Calculated properties

At the r²SCAN level, the wurtzite polymorph of ZnO (coherently strained (0001) film, +3% biaxial, one polarization domain) (remark: not checked against measurements) shows an elastic constant C11 of 200 GPa, an elastic constant C12 of 112 GPa, an elastic constant C13 of 103 GPa, an elastic constant C33 of 160 GPa and an elastic constant C44 of 45 GPa.

According to r²SCAN, wurtzite Al0.75Sc0.25N with Zr on 6.25% of the cation sites and compensating vacancies on 2.08% of the cation sites ((0001) film at -2% biaxial strain, one quasi-random Al32Sc12Zr3N48 cell, single domain) (remark: not checked against measurements) has an elastic constant C11 of 319 GPa, an elastic constant C12 of 167 GPa, an elastic constant C13 of 129 GPa, an elastic constant C33 of 247 GPa and an elastic constant C44 of 91 GPa.

At the GGA-PBEsol level, ZrO2 (polar orthorhombic, Pca2_1) co-doped with Al on 6.25% and Gd on 6.25% of cation sites, with charge-compensating vacancies on 3.12% of the O sublattice (stress-free, one Zr28Al2Gd2O62 SQS, monodomain, 1 = long axis, 3 = polarization direction with fluorite as the nonpolar reference) (remark: not checked against measurements; a more distorted form of the stress-free polar phase is lower) shows an elastic constant C11 of 293 GPa, an elastic constant C22 of 346 GPa, an elastic constant C33 of 325 GPa, an elastic constant C23 of 119 GPa, an elastic constant C13 of 100 GPa and an elastic constant C12 of 129 GPa.

At the HSE level, wz-AlN with Y on 25% of all cation sites, ordered into alternate cation layers along c (Al36Y12N48 supercell, zero stress, monodomain) (remark: not checked against measurements) shows an elastic constant C11 of 281 GPa, an elastic constant C12 of 123 GPa, an elastic constant C13 of 117 GPa, an elastic constant C33 of 273 GPa and an elastic constant C44 of 68 GPa.

According to DFT-LDA, wurtzite AlN with Mg on 16.7% of the cation sites and Ti on 16.7% of the cation sites (stress-free, one quasi-random Al32Mg8Ti8N48 cell, single domain) (remark: not checked against measurements) has an elastic constant C11 of 325 GPa, an elastic constant C12 of 145 GPa, an elastic constant C13 of 127 GPa, an elastic constant C33 of 241 GPa and an elastic constant C44 of 97 GPa.

According to HSE, wz-AlN with Y on 8.33% of all cation sites, ordered into alternate cation layers along c (Al44Y4N48 supercell, zero stress, monodomain) (remark: not checked against measurements) has an elastic constant C11 of 358 GPa, an elastic constant C12 of 141 GPa, an elastic constant C13 of 114 GPa, an elastic constant C33 of 337 GPa and an elastic constant C44 of 108 GPa.

According to GGA-PBEsol, AlN (wurtzite), Sc content 41.7% of cation sites ((0001) film, equibiaxial strain -3%, one SQS realization (Al28Sc20N48), single polarization domain) (remark: not checked against measurements) has an elastic constant C11 of 300 GPa, an elastic constant C12 of 159 GPa, an elastic constant C13 of 139 GPa, an elastic constant C33 of 233 GPa and an elastic constant C44 of 73 GPa.

According to GGA-PBEsol, polar Pca2₁ HfO2 containing La on 6.25% of cation sites together with compensating O-site vacancies on 1.56% of O sites (stress-free, one Hf30La2O63 SQS, monodomain, 1 = long axis, 3 = polarization direction with fluorite as the nonpolar reference) (remark: not checked against measurements) has an elastic constant C11 of 352 GPa, an elastic constant C22 of 362 GPa, an elastic constant C33 of 363 GPa, an elastic constant C23 of 124 GPa, an elastic constant C13 of 112 GPa and an elastic constant C12 of 139 GPa.

According to r²SCAN+rVV10, wurtzite Al0.67Sc0.33N with Hf on 18.8% of the cation sites and compensating vacancies on 6.25% of the cation sites (stress-free, one quasi-random Al20Sc16Hf9N48 cell, single domain) (remark: not checked against measurements) has an elastic constant C11 of 259 GPa, an elastic constant C12 of 167 GPa, an elastic constant C13 of 136 GPa, an elastic constant C33 of 128 GPa and an elastic constant C44 of 119 GPa.

According to r²SCAN+rVV10, polar Pca2₁ ZrO2 containing Sc on 6.25% of cation sites together with compensating O-site vacancies on 1.56% of O sites ((111)-oriented film, ε = -1% (biaxial), one Zr30Sc2O63 special quasirandom structure, monodomain, x1 along the long cell axis, x3 along P referenced to fluorite) (remark: not checked against measurements) has an elastic constant C11 of 388 GPa, an elastic constant C22 of 385 GPa, an elastic constant C33 of 382 GPa, an elastic constant C23 of 132 GPa, an elastic constant C13 of 123 GPa and an elastic constant C12 of 162 GPa.

According to r²SCAN, polar orthorhombic (Pca21) Hf0.5Zr0.5O2 with Zn on 3.12% of the cation sites and compensating vacancies on 1.56% of the O sites ((111) film at 0% biaxial strain, one quasi-random Zr16Hf15ZnO63 cell, single domain, axis 1 the long one and 3 along the polarization as counted from fluorite) (remark: not checked against measurements) has an elastic constant C11 of 342 GPa, an elastic constant C22 of 383 GPa, an elastic constant C33 of 386 GPa, an elastic constant C23 of 126 GPa, an elastic constant C13 of 102 GPa and an elastic constant C12 of 129 GPa.

At the r²SCAN level, polar Pca2₁ HfO2 containing Ca on 3.12% of cation sites together with compensating O-site vacancies on 1.56% of O sites ((001)-oriented film, ε = -1% (biaxial), one Hf31CaO63 special quasirandom structure, monodomain, x1 along the long cell axis, x3 along P referenced to fluorite) (remark: not checked against measurements) shows an elastic constant C11 of 415 GPa, an elastic constant C22 of 406 GPa, an elastic constant C33 of 415 GPa, an elastic constant C23 of 140 GPa, an elastic constant C13 of 127 GPa and an elastic constant C12 of 171 GPa.